Simulation summary

* an O vacancy near the interface of amorphous ZrO2 on amorphous SiO2, 0.6 Å into the amorphous ZrO2 from interface 2, at a site bonded to 1 Si + 2 Zr: HSE06 hybrid DFT (remark: one site in one model; the glass itself may hold the carrier; includes a wider rearrangement of the stack; not converged with the cell's size; this method missed its lab check; includes rebonding) vertical defect level above the valence band edge of amorphous ZrO2, charge state -2 to -1 3.81 eV, Franck-Condon shift in the final state of the -2 → -1 charge transition 1.14 eV, ΔQ (-1/-2) 6.5 amu^½ Å